VCr (space group Cmmm) was studied in r²SCAN+rVV10, where its density of states within about 0.2 eV of the Fermi level equals 0.901 states/eV per atom and its mean Fermi velocity equals 4.615 10⁵ m/s.
The (100) surface of Fe3Ir (space group Pmmn) (4.0 Å film) was studied in MS-PBEl, where its density of states within about 0.2 eV of the Fermi level equals 1.244 states/eV per atom, its spin polarisation near the Fermi level equals -32.53 % and its largest spin moment on one atom equals 2.944 μB.
A neutral In vacancy (site 1 of 2) in In2Ga2Al3Sb7 (space group P1) (28-atom cell) was studied in HSE03, where its calculated widest gap near the Fermi level equals 0.749 eV and its calculated gap between filled and empty levels equals 0.000 eV.
Within r2SCAN, Ti$_2$HfCo$_6$Si$_6$ (space group Fmmm) is found to have a volume of 13 Å³/atom.
Substitutional S on the N site in Ga$_2$Ti$_3$N (space group P4$_1$32) (on 1 of 4 sublattice sites) was studied in PBEsol, where its substitution energy equals 0.8 eV.
A neutral Sr vacancy in BiAlSr$_2$O$_6$ (space group I4/m) (30-site supercell) was studied in r2SCAN, where its mean outward shift of the defect site's first shell of neighbours equals 0.121 Å and its largest shift of a host atom equals 0.265 Å.
When bulk TiSi2 (face-centred orthorhombic, Fddd) is measured, the band gap is 0 eV (a metal, no gap). The (0001) surface of C40 TiSi2 (space group P6222) (4.4 Å film) was studied in HSE06, where its calculated band gap equals 0.0 eV.
A neutral Pt-on-B antisite in CaPt2B2C (space group I4/mmm) (30-atom cell, from the pure elements) was studied in PBEsol, where its defect formation energy equals 3.1 eV.
Within SevenNet-l3i5 (machine-learned potential), the (11-20) face of GaZnZr$_4$C$_2$ (space group P-6m2) (d$_{slab}$ = 8.2 Å) is found to have a surface energy of 1.5 J/m2.
Within HSE06, the (101) face of Co$_2$RbSe$_2$ (space group I4/mmm) (d$_{slab}$ = 3.7 Å) is found to have a calculated band gap of 0.0 eV.
The (110) face of SnCuRhTi (space group F-43m) (d$_{slab}$ = 6.6 Å) was studied in optB88-vdW (remark: doubtful: it includes the strain energy of another functional's geometry), where its surface energy equals 1.3 J/m2.
Within HISS, a (010) surface slab of Ga$_2$PAs (~14 Å thick ({11-20} of the parent hexagonal lattice), outermost As replaced by N) is found to have an electron affinity of 3.9 eV.